1. bimolecular oxidative-addition reaction between MoI4(g) and CH4(g) producing MoH(CH3)I4(g): ωB97X-D3(BJ) C···H separation in the product after cleavage of this bond 2.06 Å, C-H Mayer BO (cleaved bond, product) 0.00, distance between the newly bonded Mo and C atoms in the product 2.16 Å, MBO of the newly formed Mo–C bond in the product 1.05, distance between the newly bonded Mo and H atoms in the product 1.62 Å, MBO of the newly formed Mo–H bond in the product 0.80